Calculated properties

MACE-MPA-0 (machine-learned potential) predicts that RhCo [Pm-3m] (remark: without LO-TO splitting) has a maximum zone-center phonon frequency (no LO-TO splitting) of 178 cm-1.

EAM (force field) predicts that Fe2Co3Pt7Cu2 [P4mm] (remark: without LO-TO splitting) has a maximum zone-center phonon frequency (no LO-TO splitting) of 244 cm-1.

PBE gives ordered Ge2.5Si0.5N4 [Pm] (remark: without LO-TO splitting) a maximum zone-center phonon frequency (no LO-TO splitting) of 913 cm-1.

RPBE predicts that KYHf2O6 [Amm2] has a CBM effective mass of 1.24 m_0.

optB88-vdW predicts that Ca3LaPb8 [P-4m2] has a calculated electronic band gap of 0.0 eV.

PBEsol predicts that L12 MnNi3 [Pm-3m] has an average DOS within approximately ±0.2 eV of the Fermi level of 1.025 states/eV per atom, an average vF of 2.383 10⁵ m/s, a spin polarization near the Fermi level of -0.29 % and a maximum spin magnetic moment on a single atom of 3.138 Bohr magnetons. In the lab, it shows an ordered moment of 3.18 μB (powder, for Mn, ordered, W = 0.905, neutron diffraction).

PBE predicts that TaGeSi [I4mm] (in the WGeSi lattice) has an electronic density of states at the Fermi level N(EF) of 0.266 states/eV per atom and an average vF of 8.206 10⁵ m/s.

LAK gives RuCu2 [Fm-3m] an electronic density of states at the Fermi level N(EF) of 0.415 states/eV per atom, a spin polarization near the Fermi level of -16.97 % and a maximum spin magnetic moment on a single atom of 1.825 Bohr magnetons.

vdW-DF-cx gives ordered NaMg0.5Hg0.5 [P63/mmc] a stiffness matrix element C33 of 37.54 GPa and a stiffness matrix element C44 of 8.68 GPa.

GW (G0W0 from LDA) predicts that cubic cesium lead bromide has a calculated minimum direct band gap of 2.631 eV.

PBEsol gives GeHfO4 [P312] a formation energy per atom of -2.5 eV/atom.

HSE06@PBE predicts that ordered Ta1.5Nb0.5O5 [Amm2] has a calculated minimum direct band gap of 4.695 eV.